Computed values

* tricalcium aluminate (Ca3Al2O6) (I4/mmm): hybrid DFT (HSE06) magnetization M 0.00 μB per atom